Simulation summary

methylated amorphous SiO2 (a model of SiOCH), with 2.8 Si-CH3 and 1.4 OH per nm², carrying the product of C-H* + RuO4 → C-(RuO4·H)*, reaction RuO2(OH)(μ-O)* + H2 → (RuO2(OH)(μ-O)·H2)* (with its H-H bond parted), 1.45 nm² cell
functional: HSE06-D3(BJ)//r2SCAN+rVV10
remark: not checked against measurements; a higher saddle may lie on the way; a spin crossing wasn't calculated; one patch of a glass that a learned potential made; the path was followed in a higher electronic state; the slab may have a lower form
transition-state energy relative to the adsorbed state: 1.39 eV
TS energy relative to separated reactants: 1.30 eV

a free-standing (101) film of 6 cation layers cut from rutile (P42/mnm) TiO2, 2×1 cell, with 2 HF taken up on each face per 50 Å² cell
functional: r2SCAN+rVV10
remark: not checked against measurements
average bond length d_avg of F at the surface (cation coordination number 1): 1.83 Å
average partial charge (Bader) on surface F attached to 1 cation: -0.68 e
average bond length of 2-fold coordinated surface O: 1.81 Å
mean Bader charge q_B of μ_2-O at the surface: -1.05 e
average bond length of 3-fold coordinated surface O: 1.99 Å
mean Bader charge q_B of μ_3-O at the surface: -1.18 e

Si (space group Fd-3m), ordered alloy with As on 1 of 8 Si sites, neutral Si7As cell of symmetry P-43m, in shear on (111) along [11-2], other stresses relaxed
functional: r2SCAN
volumetric strain at a shear strain of 42%: -6.1 %
volumetric strain at a shear strain of 45.5%: -7.3 %
volumetric strain at a shear strain of 49%: -8.6 %
volumetric strain at a shear strain of 52.5%: -11.1 %

gaseous [VI4]2
functional: r2SCAN-D4//PBE0-D3(BJ)
remark: a ground state's spin is unsure
E_BS(M_S = 0) − E(S = 1): 2.4 kJ/mol

aqueous [Mn(C3H4N2)(H2O)5]²⁺, octahedral, sextet, ligand bound by 1 ring N, protonated at ring N; ligand, in any protonation state: imidazole
functional: B3LYP-D4/C-PCM with no outer waters
O–H distance for the bond involving the most positive hydrogen atom: 0.971 Å
zero point energy E_ZP: 505.6 kJ/mol
manganese coordination number (CN): 6

beta-Si3N4, Rh_Si, spin magnetic moments of 3 and 2 μB in charge states -2 and -3, respectively, metastable in charge state -3
functional: HISS
remark: one charge is never the lowest (negative U)
mass-weighted lattice relaxation ΔQ between the -2 and -3 charge states: 2.65 amu^½ Å
maximum ionic displacement between the -2 and -3 charge states: 0.23 Å

Hf-substituted wurtzite GaN (cation-site fraction 6.25%) with compensating cation vacancies (cation-site fraction 2.08%), cell and ions relaxed to zero stress, single Ga44Hf3N48 SQS cell
functional: HSE06
remark: not checked against measurements
a-axis length: 3.214 Å
lattice constant c: 5.194 Å

hydrogen-passivated Si0.5Ge0.5(100)-(2×1) surface with a single H on every dimer atom, reaction Si-H* + aniline → Si-NHPh* + H2, cell footprint 1.22 nm²
functional: optB88-vdW//r2SCAN+rVV10
remark: r2SCAN+rVV10 missed its lab check on barriers; one random arrangement of the alloy
transition-state energy relative to the adsorbed state: 1.64 eV
TS energy relative to separated reactants: 1.13 eV

isolated Ir atom on pristine Pnma-NiSi(010) (b < a, c)
functional: r2SCAN+rVV10
remark: this method missed its lab check on metal adatoms; the adatom is metastable, as it's lower once it enters or rearranges the surface; the thin slab distorts; the surface is metastable, as it has a lower form
E_ads (vs. isolated atom, negative = bound): -8.200 eV

gaseous RuClBr2, name: dibromochlororuthenium
functional: ωB97M-V//ωB97X-D3(BJ)
Ru 4d contribution to the hole orbital after ionisation without geometry relaxation: 82 %
Ru 5s contribution to the hole orbital after ionisation without geometry relaxation: 9 %
Br 4p contribution to the hole orbital after ionisation without geometry relaxation: 6 %
r.m.s. radius of the orbital that loses an electron on vertical ionisation: 1.2 Å

InTe (space group Fm-3m), r2SCAN-optimized geometry
functional: HSE06
remark: without dispersion, so weakly bound layers or chains may lie too far apart
average Fermi velocity: 11.6 ×10⁵ m/s

Ir (space group Fm-3m), free-standing 0.67 nm thick (111) film, 3 atomic layers, with 7.8 H atoms/nm² adsorbed in an ordered layer on the top face, 300 K, current along [1-21]
functional: r2SCAN
remark: not checked against measurements
ballistic conductance per unit width: 13.6 G₀/nm
ballistic conductance normalised to cross-sectional area: 1.58 ×10¹⁵ S/m²
ballistic conductance per unit area relative to bulk: 0.794
fraction of bulk conductivity at the same constant scattering time: 0.645
ballistic conductance ratio G/G_clean (same crystallographic direction): 0.772

amorphous In-Ga-Zn oxide (In:Ga:Zn = 2:1:3), O vacancy (charge +1; the missing O was bonded to 2 In and 2 Zn; nearest metals In at 1.8 Å, Zn at 1.8 Å, Zn at 2.4 Å, In at 2.4 Å and Zn at 3.7 Å)
functional: r2SCAN
remark: not checked against measurements; a learned potential made the glass; it may ionize in a larger cell; this form is never the stable one in HSE06
standard deviation of the full EPR spectrum due to In, Ga and H hyperfine splittings: 330.6 mT
root-mean-square width of the entire electron spin resonance spectrum arising from indium, gallium and hydrogen hyperfine interactions (neglecting the nucleus that broadens it most): 20.8 mT
spin-density participation ratio normalised to a cell of about 160 atoms: 0.052

gaseous ZrCl2(NEtMe), name: dichloro(ethylmethylamido)zirconium
functional: B2GP-PLYP-D3(BJ)//ωB97X-D3(BJ)
remark: not checked against measurements
vertical ionisation energy (VIE): 6.80 eV
AIE (cation rearranges): 6.51 eV
EA_vert: 0.73 eV
adiabatic electron affinity: 0.79 eV
anion vertical detachment energy: 0.83 eV

wurtzite-type AlN with lanthanum substituted on 8.33% of the cation sites, (0001)-oriented film at 0% biaxial strain, single Al44La4N48 special quasirandom structure
functional: r2SCAN+rVV10
remark: not checked against measurements
longitudinal acoustic velocity along c (open circuit): 9.78 km s⁻¹

NF3 adsorbed on Ge(100)-(2×1), with one Cl on each dimer atom, coverage 0.78 per nm², reacted: split into NF2 (on Ge) and F (on Ge), 1 F-N bond opened
functional: rev-vdW-DF2//r2SCAN+rVV10
remark: not checked against measurements; other products may be lower
reactive adsorption energy relative to the gas-phase molecule (negative = exothermic): -1.22 eV